Formula, Case, Theory, Remark, Onset of the O K-edge absorption (where the cross-section reaches 0.25 Mb) [eV], Centroid of the O K-edge absorption (over 528 to 548 eV) [eV], Peak energy of the O K-edge absorption (1st of 2 peaks) [eV], Peak energy of the O K-edge absorption (2nd of 2 peaks) [eV]
amorphous indium gallium oxide with an atomic In:Ga ratio of 2:1, "O atom (neighbours Ga at 1.87 Å (which has 5 O), In at 2.17 Å (6 O), In at 2.28 Å (6 O), In at 2.41 Å (6 O)), pristine, quenched model 8, 1 eV broadening, energies calibrated against the measured ZnO peak", r2SCAN with half a core hole, such values missed their lab check; a learned potential made the glass, 532.15, 538.51, 534.7, 540.0